Q: What does N12 give for Al2VO5 [Cmcm]?
A: The magnetization M is 0.12 Bohr magnetons per atom.

Q: What does DFT-r2SCAN give for Co2Cu2Al(10-11) surface [R-3m] (6.6 Å thick film)?
A: The magnetization M is 0.62 Bohr magnetons per atom.

Task: estimate the DFT-r2SCAN result for CoPd2Al3(110) surface [P4/mmm] (4.1 Å thick film).
Answer: magnetization M 0.23 Bohr magnetons per atom

Q: What does HISS give for VPd5(010) surface [Cmmm] (22.8 Å thick film)?
A: The magnetization M is 0.26 Bohr magnetons per atom.

Q: What does HSE12s give for the (100) surface of Cs2OsCl5Br [I4mm] (10.9 Å film)?
A: The magnetization M is 0.22 Bohr magnetons per atom.

Task: estimate the DFT-r2SCAN result for GdCoB2 [Cc].
Answer: magnetization M 1.75 Bohr magnetons per atom

Task: estimate the HSE06+D3(BJ) result for Li2IrBr6 [P-31m].
Answer: magnetization M 0.11 Bohr magnetons per atom

Q: What does DFT-r2SCAN give for Hf2FeCu(110) surface [P4/mmm] (6.6 Å thick film)?
A: The magnetization M is 0.17 Bohr magnetons per atom.

Q: What does DFT (LDA) give for MnAsSe4 [P-1]?
A: The magnetization M is 0.38 Bohr magnetons per atom.

Q: What does HSE12s give for IrCo4Ni3(11-20) surface [P3m1] (6.3 Å thick film) (remark: doubtful: the cells may be in different spin or electronic states, so their differences needn't come from the stated change)?
A: The magnetization M is 1.47 Bohr magnetons per atom.

Task: estimate the r2SCAN+D3(BJ) result for Nb2VS6 [Cm].
Answer: magnetization M 0.32 Bohr magnetons per atom

Task: estimate the DFT-PBEsol result for IrCo5(010) surface [Cm] (6.4 Å thick film).
Answer: magnetization M 1.60 Bohr magnetons per atom

Task: estimate the r2SCAN+rVV10 result for MnPtSe3S [Pm].
Answer: magnetization M 0.50 Bohr magnetons per atom

Task: estimate the DFT-PBEsol result for TiVO3(100) surface [P2_1/m] (9.1 Å thick film).
Answer: magnetization M 0.09 Bohr magnetons per atom

Q: What does r2SCAN+D3(BJ)-ATM give for the (010) surface of Ca2ScOsO6 [P21/c] (8.4 Å film) (remark: not the ground state)?
A: The magnetization M is 0.30 Bohr magnetons per atom.

Q: What does DFT-PBEsol give for MnIr3 [P6_3/mmc] (remark: not the ground state)?
A: The magnetization M is 0.39 Bohr magnetons per atom.